Computed values

ZnSnF4 (space group Cmc21) | r2SCANh | net magnetic moment: 0.0 μB/atom
NaLiTe (space group Pnma) | PBE0 | net magnetic moment: 0.0 μB/atom
Dy2NiSi2 (space group C2/m) | r2SCAN (remark: 4f moments left out; the magnetic order is undecided) | net magnetic moment: 0.1 μB/atom
Sc2BiTe (space group P63/mmc) | r2SCAN+rVV10 | net magnetic moment: 0.0 μB/atom